Calculated properties

Compound & Space group & System & Method & Result \\
\hline
Mn6Pt5Cu & Pmmm & -2.4% biaxial strain in the (010) plane & PBE & largest Pt–ligand distance in the first coordination shell 2.974 Å \\
intermetallic Fe$_{2}$CoPt$_{3}$Ni$_{2}$ & Pmm2 & +1% biaxial strain in the (001) plane & PBEsol & largest Pt–ligand distance in the first coordination shell 2.652 Å; strain along the (001) plane normal -1.090 % \\
PtPd2Cd & C2/m & +1.5% biaxial strain in the (100) plane & PBEsol & largest Pt–ligand distance in the first coordination shell 2.876 Å; strain along the (100) plane normal -1.264 % \\
intermetallic Fe$_{3}$Co$_{4}$Pt & Cmmm & - & PBEsol & largest Pt–ligand distance in the first coordination shell 2.687 Å \\